Computed values

ZrTa₅Mo₆ in C2/m, monoclinic, neutral tantalum-on-molybdenum antisite (14-fold site), supercell of 24 atoms
functional: HSE06
DOS within ~0.4 eV of EF: 0.785 states/eV per atom